Simulation summary

rhombohedral ZnHfO3 (R3c, rhombohedral), shear strain of +1.5% between the [11-20] and [0001] directions / optB88-vdW / conduction-band effective mass 0.40 m0
ordered AlSe0.5S0.5, freestanding sheet, +1% in-plane biaxial strain / PBEsol / conduction-band effective mass 0.49 m0
monoclinic Rb2Ge2Br3I3 (Cm, monoclinic) / PBE+D3(BJ) / conduction-band effective mass 0.11 m0
orthorhombic ordered AlP0.25As0.75 (Pmm2, orthorhombic), (001)-plane biaxial strain: +1% / r²SCAN+D3(BJ) (remark: doubtful) / conduction-band effective mass 0.33 m0